Computed values

| Formula | Space group | Method | Result | observed |
|---|---|---|---|---|
| half-Heusler BiPtLa | - | DFT (PBE) | density 10.64 g/cm³; energy above competing phases -75 meV/atom; cohesive energy 5.14 eV/atom; states at Fermi level 0.01 per eV per atom | - |
| WKSbO6 | C2 | r2SCAN meta-GGA | density 5.90 g/cm³; cohesive energy 5.17 eV/atom | WKSbO6 (pyrochlore-related, Fd-3m): density 5.4886 g/cm³ (powder, calculated from X-ray cell) |
| ThMnNi4 | Pmma | r2SCAN meta-GGA | density 9.98 g/cm³; energy above competing phases 7 meV/atom; cohesive energy 4.99 eV/atom; states at Fermi level 0.54 per eV per atom | - |
| HgRbCl3 | C2/m | r²SCAN+rVV10 | density 4.46 g/cm³; cohesive energy 2.54 eV/atom | - |
| wurtzite-derived BeCN2 | - | DFT (PBE) | density 3.27 g/cm³; energy above competing phases 81 meV/atom; cohesive energy 5.90 eV/atom | - |
| V3Mn3Ni2O12 | P1 | r²SCAN+rVV10 | density 5.34 g/cm³; energy above competing phases 38 meV/atom; cohesive energy 5.64 eV/atom | - |
| AsCl5 | P-43m | r²SCAN+rVV10 | density 2.23 g/cm³; energy above competing phases 64 meV/atom; cohesive energy 2.21 eV/atom | - |
| Mo4NaS8 | R3m | r2SCAN meta-GGA | density 4.12 g/cm³; energy above competing phases 25 meV/atom; cohesive energy 4.61 eV/atom; states at Fermi level 0.39 per eV per atom | - |
| Heusler InTiCu2 | - | r2SCAN meta-GGA | density 8.08 g/cm³; cohesive energy 3.87 eV/atom; states at Fermi level 0.45 per eV per atom | - |
| AuRb | I4_1md | DFT (PBE) | density 5.32 g/cm³; energy above competing phases 45 meV/atom; cohesive energy 2.14 eV/atom | AuRb (CsCl type, Pm-3m): density 6.78 g/cm³ |
| YLi2RbF6 | Pmn2_1 | r2SCAN meta-GGA | density 4.09 g/cm³; energy above competing phases 72 meV/atom; cohesive energy 4.92 eV/atom | - |
| RhLuGe | Pnma | DFT (PBE) | density 10.69 g/cm³; energy above competing phases -35 meV/atom; cohesive energy 5.50 eV/atom; states at Fermi level 0.39 per eV per atom | - |
| MnTl2O4 | C2/m | r²SCAN+rVV10 | density 7.78 g/cm³; cohesive energy 4.04 eV/atom | - |
| KC8Br | Pmmm | r²SCAN+rVV10 | density 2.47 g/cm³; energy above competing phases 47 meV/atom; cohesive energy 6.76 eV/atom; states at Fermi level 0.00 per eV per atom | - |
| GdNaTe2 | R-3m | r²SCAN+rVV10 | density 5.72 g/cm³; energy above competing phases -105 meV/atom; cohesive energy 4.16 eV/atom | - |
| VCoCl6 | C2 | r²SCAN+U | density 2.76 g/cm³; energy above competing phases 22 meV/atom | - |
| LiMgSbO4 | Imma | r2SCAN meta-GGA | density 4.54 g/cm³; energy above competing phases 17 meV/atom; cohesive energy 4.62 eV/atom | - |
| PbIBr | I4/m | DFT (PBE) | density 4.67 g/cm³; energy above competing phases 7 meV/atom; cohesive energy 2.68 eV/atom | - |
| EuLiH3 | Pm-3m | r2SCAN meta-GGA | density 5.22 g/cm³; energy above competing phases -8 meV/atom; cohesive energy 2.76 eV/atom; states at Fermi level 0.04 per eV per atom | - |
| NiLiSi2 | Cmcm | r2SCAN meta-GGA | density 3.96 g/cm³; cohesive energy 4.29 eV/atom; states at Fermi level 0.21 per eV per atom | - |
| Be4PbO5 | P-42_1m | r²SCAN+rVV10 | density 5.68 g/cm³; energy above competing phases 110 meV/atom; cohesive energy 5.85 eV/atom | - |
| B2 SrO | - | DFT (PBE) | density 5.59 g/cm³; energy above competing phases 413 meV/atom; cohesive energy 4.67 eV/atom | SrO (Fm-3m): cohesive energy 5.2 eV per atom (atomization enthalpy at 298 K, from measured heats, thermochemical cycle); SrO (rock salt, Fm-3m): density 4.99 g/cm³ (300 K, X-ray density) |
| Ir16Mn10P3 | Cmmm | r2SCAN meta-GGA | density 15.50 g/cm³; energy above competing phases 143 meV/atom; cohesive energy 5.72 eV/atom; states at Fermi level 0.64 per eV per atom | - |
| NbSiS | P4/nmm | r²SCAN+rVV10 | density 5.05 g/cm³; energy above competing phases 110 meV/atom; cohesive energy 5.72 eV/atom; states at Fermi level 0.38 per eV per atom | - |
| LaNiAsN | P4/nmm | r2SCAN meta-GGA | density 6.46 g/cm³; energy above competing phases 207 meV/atom; cohesive energy 4.88 eV/atom; states at Fermi level 0.46 per eV per atom | - |
| BaSiB2O6 | R-3c | r2SCAN meta-GGA | density 4.27 g/cm³; energy above competing phases 99 meV/atom; cohesive energy 6.49 eV/atom | - |
| Al5MoTi4 | P4/m | r2SCAN meta-GGA | density 4.43 g/cm³; states at Fermi level 0.51 per eV per atom | - |
| Bi2Ir | Pbcn | r2SCAN meta-GGA | density 13.07 g/cm³; energy above competing phases 68 meV/atom; cohesive energy 3.89 eV/atom; states at Fermi level 0.49 per eV per atom | - |
| MgBeH4 | I-4 | r2SCAN meta-GGA | density 0.94 g/cm³; energy above competing phases 35 meV/atom; cohesive energy 2.62 eV/atom | - |
| K8Ni2Mo3O16 | C2 | r²SCAN+U | density 2.88 g/cm³; energy above competing phases 49 meV/atom | - |
| Ca2BrClF2 | P4mm | r²SCAN+rVV10 | density 3.55 g/cm³; energy above competing phases 6 meV/atom; cohesive energy 4.95 eV/atom | - |
| LuCsI2Cl2 | C2/c | r²SCAN+rVV10 | density 4.25 g/cm³; cohesive energy 3.89 eV/atom | - |